DFT results

Compound & Case & Theory & Remark & Change in surface work function due to the adsorbate [eV] \\
\hline
Sn(NMe2)4 adsorbed on bare Al(111) & non-dissociative adsorption, θ = 0.91 nm⁻² & r2SCAN+rVV10 & partly dissociated, with a bond stretched by over 18%; at best metastable, as a reacted form is lower in r2SCAN+rVV10 & -0.48 \\